Computed values

tetragonal AgHg2GaS4 (space group I-42m, tetragonal) by HSE06 → net magnetic moment μ 0.00 μB/atom
tetragonal MgIn2GeN4 (space group I-42m, tetragonal) by r2SCAN+rVV10 → heat of formation -0.43 eV atom⁻¹